Calculated properties

Within r2SCAN meta-GGA, Ti2C [Fd-3m] is found to have a r2SCAN resistivity of a square wire of width 8 nm at room temperature, including any spin-orbit correction of 47.9 μΩ·cm, a τ_Drude (300 K, r2SCAN, SOC-corrected where applicable) of 24.0 fs, a phonon-limited resistivity at 77 K from the Ziman formula (r2SCAN, including any spin-orbit correction) of 1.90 μΩ·cm, an unscreened plasma frequency (r2SCAN, spin-orbit corrected where applicable) of 2.73 eV, a relative increase in electron-phonon resistivity with temperature at room temperature in r²SCAN (spin-orbit correction included, if any) of 0.445 % per K and a ratio of worst-direction to best-direction resistivity in r2SCAN, after any SOC correction of 1.00. Within DFT (PBEsol), the (110) A15 Mo3Ir surface is found to have an E_vac − E_F of 4.39 eV. K2SiAs2 [Ibam] was studied in DD-r2SCANH with spin-orbit coupling, where its DD-r²SCANH direct–fundamental gap difference E_g,dir − E_g equals 0.35 eV. Within DFT (PBEsol), TiVP [Pnma] is found to have a 300 K nanowire resistivity for a square cross section 8 nm on a side of 47.3 μΩ·cm. cubic Laves phase SrRh2 (start: PBEsol) was studied in G0W0@PBEsol, where its PBEsol+G0W0 quasiparticle lifetime of electrons 2 eV above the Fermi level equals 6.3 fs, its PBEsol+G₀W₀ inelastic mean free path (IMFP) of 2 eV electrons equals 2.8 nm, its τ_h at 2 eV (G₀W₀, PBEsol starting point) equals 1.7 fs, its hot-hole inelastic scattering length at 2 eV by G0W0 starting from PBEsol equals 0.4 nm and its PBEsol+G₀W₀ inelastic mean free path (IMFP) of 5 eV electrons equals 1.0 nm. Sc3NS3 [Pnma] was studied in Boltzmann equation in r2SCAN, where its Wigner coherence term as a fraction of the total lattice thermal conductivity at room temperature (r2SCAN, Boltzmann transport) equals 10.96 %, its κ_L,max/κ_L,min at room temperature (r2SCAN, BTE) equals 2.82, its lattice thermal conductivity along the least conductive direction at room temperature (BTE, r2SCAN) equals 2.10 W/(m K), its mean relative spectral width of the phonon modes at room temperature from Boltzmann transport theory at the r²SCAN level equals 1.91 % and its directionally averaged lattice contribution to the thermal conductivity at room temperature (DFT, r2SCAN) equals 3.42 W/(m K). Sc2(SO4)3 [R-3] was studied in r2SCAN meta-GGA, where its computed minimum direct band gap equals 5.21 eV. Within HSE06 hybrid DFT, Mg3NiO4 [Pm-3m] is found to have a max. atomic moment of 1.67 μ_B, a magnetization of 0.00 T and a ferromagnetic stabilization energy relative to the lowest competing magnetic order of -135 meV per magnetic atom.